First-principles data

PBE predicts that Ca2SnTeO6 (C2/m, #12) has a lattice parameter along the a axis of 9.976 Å, a unit cell dimension b of 5.841 Å, a unit-cell edge length c of 5.752 Å, a mass density of 5.087 g/cm^3, a mean nearest-neighbor separation of 2.156 Å and an interaxial angle β in the conventional cell of 124.6 °.
PBEsol gives Ni2MnGa (Fm-3m) a lattice parameter along the a axis of 5.711 Å, a mass density of 8.630 g/cm^3, a mean nearest-neighbor separation of 2.473 Å, a minimum first-shell distance around Ga of 2.473 Å and a maximum first-shell Ga–neighbour separation r_max of 2.473 Å. In experiments on Ni2MnGa (Fm-3m), a = 5.82 Å (L2_1 Heusler, austenite, above martensitic transformation, approximate, neutron diffraction) and the density is 8.09 g/cm³ (L21, powder, X-ray density from cell 5.835 A, X-ray diffraction).
PBE predicts that GaAlAs2 (P3m1, #156) (at 0.5 GPa) has a lattice parameter along the a axis of 4.038 Å, a unit-cell edge length c of 13.29 Å, a mass density of 4.364 g/cm^3, a mean nearest-neighbor separation of 2.476 Å, a minimum first-shell distance around Al of 2.472 Å and a maximum first-shell Al–neighbour separation r_max of 2.485 Å.
PBEsol predicts that Ta2VC3 (Immm, #71) (-1.2% biaxial strain in the (100) plane) has a lattice parameter along the a axis of 3.106 Å, a unit cell dimension b of 4.313 Å, a unit-cell edge length c of 9.121 Å, a mass density of 12.20 g/cm^3, a mean nearest-neighbor separation of 2.150 Å and a minimum first-shell distance around C of 2.144 Å.
PBEsol predicts that TaInSe2 (P-6m2, #187) has a lattice parameter along the a axis of 3.387 Å, a unit-cell edge length c of 9.219 Å, a mass density of 8.225 g/cm^3, a mean nearest-neighbor separation of 2.664 Å, a minimum first-shell distance around Ta of 2.572 Å and a maximum first-shell Ta–neighbour separation r_max of 2.572 Å.
PBE predicts that R8 germanium (at 2.5 GPa) has a lattice parameter along the a axis of 9.902 Å, a unit-cell edge length c of 5.868 Å, a mass density of 5.809 g/cm^3, a mean nearest-neighbor separation of 2.494 Å and a minimum Ge–neighbor distance d_min of 2.494 Å. When Ge (diamond, Fd-3m) at ambient pressure is measured, the density is 5.32 g/cm³ (298 K).
PBE+D3(BJ) gives InGaS2 (P-3m1, #164) (-0.75% biaxial strain in the (0001) plane) a lattice parameter along the a axis of 3.695 Å, a unit-cell edge length c of 15.94 Å, a mass density of 4.380 g/cm^3, a mean nearest-neighbor separation of 2.434 Å, a minimum first-shell distance around Ga of 2.376 Å and a maximum first-shell Ga–neighbour separation r_max of 2.624 Å.
PBE gives LiAuO2 (C2/c, #15) a lattice parameter along the a axis of 10.94 Å, a unit cell dimension b of 4.093 Å, a unit-cell edge length c of 5.370 Å, a mass density of 7.176 g/cm^3, a mean nearest-neighbor separation of 2.003 Å and an interaxial angle β in the conventional cell of 114.8 °.
PBEsol gives Ba2ZrTiS6 (P-3m1) (-3.6% biaxial strain in the (11-20) plane) a lattice parameter along the a axis of 6.581 Å, a unit-cell edge length c of 5.758 Å, a mass density of 4.528 g/cm^3, a mean nearest-neighbor separation of 2.599 Å, a minimum first-shell distance around S of 2.407 Å and a maximum first-shell S–neighbour separation r_max of 2.512 Å.
PBE predicts that NbWAl10 (P312, #149) (-1.5% biaxial strain in the (0001) plane) has a lattice parameter along the a axis of 4.882 Å, a unit-cell edge length c of 9.041 Å, a mass density of 4.863 g/cm^3, a mean nearest-neighbor separation of 2.774 Å, a minimum first-shell distance around Nb of 2.804 Å and a maximum first-shell Nb–neighbour separation r_max of 2.819 Å.
PBE gives Mg3FeB8 (Cmmm, #65) a lattice parameter along the a axis of 6.747 Å, a unit cell dimension b of 10.50 Å, a unit-cell edge length c of 3.029 Å, a mass density of 3.331 g/cm^3, a mean nearest-neighbor separation of 1.954 Å and a minimum first-shell distance around B of 1.706 Å.
PBE predicts that Pb5Hf4ZrO15 (Cmm2, #35) (+2% biaxial strain in the (001) plane) has a lattice parameter along the a axis of 6.001 Å, a unit cell dimension b of 30.00 Å, a unit-cell edge length c of 4.170 Å, a mass density of 9.204 g/cm^3, a mean nearest-neighbor separation of 2.157 Å and a minimum first-shell distance around Zr of 1.986 Å.